Ba3InAs3 (Pnma) / r2SCAN+rVV10 / nearest-neighbour bond length d(In–As) 2.67 Å / nearest-neighbour bond length d(Ba–As) 3.21 Å